TASK predicts that interstitial H near the interface of amorphous Al2O3 on ZnO(11-20) (2.7 Å into the amorphous Al2O3 from interface 1, bonded to 1 O at charge +1, bonded to 2 Al at charge -1) (remark: one site in one model; shallow levels aren't counted) has a charge state with the lowest formation energy at every Fermi level in the ZnO gap of 1 e.